formula, case, functional, remark, result
reaction of SiH2F(GeH3) with H2O2 in water to give H2O and SiHF(OH)(GeH3), "1 M undissociated species in pure water, implicit solvent only", ωB97M-V/C-PCM//B3LYP-D4, checked against only a few measurements, free-energy change ΔG from reactants to products at 25 °C -437.3 kJ/mol
reaction of H2O with SiH2(OSiH3)2 in water to give SiH2(OH)(OSiH3) and SiH3(OH), "1 M undissociated species in pure water, implicit solvent only", ωB97M-V/SMD//B3LYP-D4, checked against only a few measurements, free-energy change ΔG from reactants to products at 25 °C 3.7 kJ/mol; electronic reaction energy 17.4 kJ/mol
reaction of CH3C(O)OOH with Ge(OH)(SiH3)3 in water to give CH3COOH and Ge(OH)(SiH3)2(OSiH3), "1 M undissociated species in pure water, implicit solvent only", DLPNO-CCSD(T)/CBS//B3LYP-D4 plus ωB97M-V/SMD solvation, checked against only a few measurements, free-energy change ΔG from reactants to products at 25 °C -447.5 kJ/mol
the aqueous reaction H3PO4 + Ti(OH)3(NH2) → NH3 + Ti(OH)3(OP(O)(OH)2), "undissociated molecules at 1 mol/L in pure water, no explicit solvent", ωB97M-V/C-PCM//B3LYP-D4, checked against only a few measurements, free-energy change ΔG from reactants to products at 25 °C -31.5 kJ/mol
aqueous reaction H2O2 + H16GeSi9 (SMILES [SiH2]1[SiH]2[SiH2][SiH]3[SiH2][SiH]1[SiH2][GeH]([SiH2]2)[SiH2]3) → H2O + H16GeOSi9 (SMILES [O]1[SiH2][SiH]2[SiH2][SiH]3[SiH2][SiH]([SiH2]2)[SiH2][GeH]1[SiH2]3), "1 M undissociated species in pure water, implicit solvent only", r²SCAN-D4/SMD//B3LYP-D4, checked against only a few measurements, free-energy change ΔG from reactants to products at 25 °C -386.4 kJ/mol
aqueous reaction H11N7Si4 (SMILES N[Si]12N[SiH]3N[SiH](N[SiH](N3)N1)N2) + H2O → H13N7OSi4 (SMILES N[SiH]1N[SiH]2N[SiH](N1)N[Si](N)(O)N2), "1 M undissociated species in pure water, implicit solvent only", ωB97M-V/SMD//B3LYP-D4, checked against only a few measurements, free-energy change ΔG from reactants to products at 25 °C -81.3 kJ/mol; electronic reaction energy -112.5 kJ/mol
reaction of CH3C(O)OOH with SiF2(OH)(SiH3) in water to give CH3COOH and SiF2(OH)(OSiH3), "1 M undissociated species in pure water, implicit solvent only", r²SCAN-D4/SMD//B3LYP-D4, checked against only a few measurements, free-energy change ΔG from reactants to products at 25 °C -524.1 kJ/mol
reaction of Si(OCH3)(OSiH3)3 with HF in water to give SiF(OCH3)(OSiH3)2 and SiH3(OH), "1 M undissociated species in pure water, implicit solvent only", PBE0-D3(BJ)/SMD//B3LYP-D4, checked against only a few measurements; the continuum hydrates HF too weakly, free-energy change ΔG from reactants to products at 25 °C -25.6 kJ/mol
aqueous reaction C6H18O3Si3 (SMILES C[Si]1(C)O[Si](C)(C)O[Si](C)(C)O1) + H2O → Si(OH)(CH3)2(OSi(CH3)2(OSi(OH)(CH3)2)), "1 M undissociated species in pure water, implicit solvent only", ωB97M-V/C-PCM//B3LYP-D4, checked against only a few measurements, free-energy change ΔG from reactants to products at 25 °C 18.9 kJ/mol
HCl + Ge(OH)3(NHGe(OH)3) → Ge(OH)3(NH2) + GeCl(OH)3 (in water), "1 M undissociated species in pure water, implicit solvent only", ωB97M-V/SMD//B3LYP-D4, checked against only a few measurements, free-energy change ΔG from reactants to products at 25 °C -48.9 kJ/mol; electronic reaction energy -40.7 kJ/mol
the aqueous reaction H3PO4 + Zr(OH)3(NH2) → NH3 + Zr(OH)3(OP(O)(OH)2), "undissociated molecules at 1 mol/L in pure water, no explicit solvent", r²SCAN-D4/SMD//B3LYP-D4, checked against only a few measurements, free-energy change ΔG from reactants to products at 25 °C -84.9 kJ/mol
aqueous reaction HOOCCOOH + Sn(OH)2(CH3)(OSn(OH)2(CH3)) → Sn(OH)3(CH3) + Sn(OH)2(CH3)(OC(O)(C(O)(OH))), "1 M undissociated species in pure water, implicit solvent only", DLPNO-CCSD(T)/CBS//B3LYP-D4 plus ωB97M-V/SMD solvation, checked against only a few measurements, free-energy change ΔG from reactants to products at 25 °C -20.9 kJ/mol
reaction of Si(CH3)3(OSiH3) with NH3 in water to give Si(CH3)3(NH2) and SiH3(OH), "1 M undissociated species in pure water, implicit solvent only", r²SCAN-D4/SMD//B3LYP-D4, checked against only a few measurements, free-energy change ΔG from reactants to products at 25 °C 61.6 kJ/mol
the aqueous reaction H2O + GeH2(OH)(GeH3) → GeH4 + GeH2(OH)2, "undissociated molecules at 1 mol/L in pure water, no explicit solvent", LC-ωPBE-D3(BJ)/SMD//B3LYP-D4, checked against only a few measurements, free-energy change ΔG from reactants to products at 25 °C -16.3 kJ/mol
reaction of SiF3(SiH3) with H2O in water to give SiF3(OH) and SiH4, "1 M undissociated species in pure water, implicit solvent only", PBE0-D3(BJ)/SMD//B3LYP-D4, checked against only a few measurements, free-energy change ΔG from reactants to products at 25 °C -102.6 kJ/mol
reaction of CH3C(O)OOH with GeH2F(SiH3) in water to give CH3COOH and GeHF(OH)(SiH3), "1 M undissociated species in pure water, implicit solvent only", LC-ωPBE-D3(BJ)/SMD//B3LYP-D4, checked against only a few measurements, free-energy change ΔG from reactants to products at 25 °C -382.5 kJ/mol
HF + Si(OH)3(OSi(OH)3) → SiF(OH)3 + Si(OH)4 (in water), "1 M undissociated species in pure water, implicit solvent only", r²SCAN-D4/SMD//B3LYP-D4, checked against only a few measurements; the continuum hydrates HF too weakly, free-energy change ΔG from reactants to products at 25 °C -37.0 kJ/mol
reaction of HCl with Si(NH2)(NHSiH3)3 in water to give NH3 and SiCl(NHSiH3)3, "1 M undissociated species in pure water, implicit solvent only", DLPNO-CCSD(T)/CBS//B3LYP-D4 plus ωB97M-V/SMD solvation, checked against only a few measurements, free-energy change ΔG from reactants to products at 25 °C -49.0 kJ/mol
reaction of HF with In(OH)2(NH2)(H2O) in water to give NH3 and InF(OH)2(H2O), "1 M undissociated species in pure water, implicit solvent only", PBE0-D3(BJ)/SMD//B3LYP-D4, checked against only a few measurements; the continuum hydrates HF too weakly, free-energy change ΔG from reactants to products at 25 °C -3.6 kJ/mol
H2O2(aq) + Y(OH)2(OY(OH)2(H2O))(H2O)(aq) → Y(OH)2(OOH)(H2O)(aq) + Y(OH)3(H2O)(aq), "1 M undissociated species in pure water, implicit solvent only", r²SCAN-D4/SMD//B3LYP-D4, checked against only a few measurements, free-energy change ΔG from reactants to products at 25 °C 26.4 kJ/mol
reaction of Si(OH)3(CH2CH3) with HF in water to give CH3(CH3) and SiF(OH)3, "1 M undissociated species in pure water, implicit solvent only", ωB97M-V/SMD//B3LYP-D4, checked against only a few measurements; the continuum hydrates HF too weakly, free-energy change ΔG from reactants to products at 25 °C -141.0 kJ/mol; electronic reaction energy -136.1 kJ/mol
reaction of H2O with SiH2(OH)(SbH2) in water to give SiH2(OH)2 and SbH3, "1 M undissociated species in pure water, implicit solvent only", r²SCAN-D4/SMD//B3LYP-D4, checked against only a few measurements, free-energy change ΔG from reactants to products at 25 °C -81.3 kJ/mol
reaction of Br2 with In(OH)2(SbH2)(H2O) in water to give SbH2Br and InBr(OH)2(H2O), "1 M undissociated species in pure water, implicit solvent only", r²SCAN-D4/SMD//B3LYP-D4, checked against only a few measurements, free-energy change ΔG from reactants to products at 25 °C -235.4 kJ/mol
reaction of HBr with GaCl2(NH2)(H2O) in water to give NH3 and GaBrCl2(H2O), "1 M undissociated species in pure water, implicit solvent only", DLPNO-CCSD(T)/CBS//B3LYP-D4 plus ωB97M-V/SMD solvation, checked against only a few measurements, free-energy change ΔG from reactants to products at 25 °C -11.9 kJ/mol
the aqueous reaction CH3C(O)OOH + Ge(OH)3(SnH3) → CH3COOH + Ge(OH)3(OSnH3), "undissociated molecules at 1 mol/L in pure water, no explicit solvent", ωB97M-V/C-PCM//B3LYP-D4, checked against only a few measurements, free-energy change ΔG from reactants to products at 25 °C -358.0 kJ/mol
reaction of CH3C(O)OOH with GeH2(SiH3)2 in water to give CH3COOH and GeH(OH)(SiH3)2, "1 M undissociated species in pure water, implicit solvent only", ωB97M-V/C-PCM//B3LYP-D4, checked against only a few measurements, free-energy change ΔG from reactants to products at 25 °C -340.7 kJ/mol
reaction of H2O with Si(OH)3(SiH2OH) in water to give SiH2(OH)2 and SiH(OH)3, "1 M undissociated species in pure water, implicit solvent only", ωB97M-V/C-PCM//B3LYP-D4, checked against only a few measurements, free-energy change ΔG from reactants to products at 25 °C -138.6 kJ/mol
the aqueous reaction HF + H16OSi10 (SMILES O[Si]12[SiH2][SiH]3[SiH2][SiH]([SiH2][SiH]([SiH2]3)[SiH2]1)[SiH2]2) → H17FOSi10 (SMILES O[Si]1(F)[SiH2][SiH]2[SiH2][SiH]([SiH3])[SiH2][SiH]([SiH2]2)[SiH2]1), "undissociated molecules at 1 mol/L in pure water, no explicit solvent", DLPNO-CCSD(T)/CBS//B3LYP-D4 plus ωB97M-V/SMD solvation, checked against only a few measurements; the continuum hydrates HF too weakly, free-energy change ΔG from reactants to products at 25 °C -79.9 kJ/mol
the aqueous reaction H3PO4 + Y(OH)2(OY(OH)2(H2O))(H2O) → Y(OH)2(OP(O)(OH)2)(H2O) + Y(OH)3(H2O), "undissociated molecules at 1 mol/L in pure water, no explicit solvent", DLPNO-CCSD(T)/CBS//B3LYP-D4 plus ωB97M-V/SMD solvation, checked against only a few measurements, free-energy change ΔG from reactants to products at 25 °C -36.5 kJ/mol
reaction of CH3C(O)OOH with Si(OH)3(CH2SiH3) in water to give CH3COOH and Si(OH)3(OCH2SiH3), "1 M undissociated species in pure water, implicit solvent only", ωB97M-V/SMD//B3LYP-D4, checked against only a few measurements, free-energy change ΔG from reactants to products at 25 °C -310.3 kJ/mol; electronic reaction energy -317.0 kJ/mol
HCl + Ge(OH)3(OGeF(OH)2) → GeFCl(OH)2 + Ge(OH)4 (in water), "1 M undissociated species in pure water, implicit solvent only", PBE0-D3(BJ)/SMD//B3LYP-D4, checked against only a few measurements, free-energy change ΔG from reactants to products at 25 °C -33.9 kJ/mol
aqueous reaction H2SO4 + Sn(OH)2(CH3)(OSn(OH)2(CH3)) → Sn(OH)3(CH3) + Sn(OH)2(CH3)(OS(O)2(OH)), "1 M undissociated species in pure water, implicit solvent only", PBE0-D3(BJ)/SMD//B3LYP-D4, checked against only a few measurements, free-energy change ΔG from reactants to products at 25 °C -47.0 kJ/mol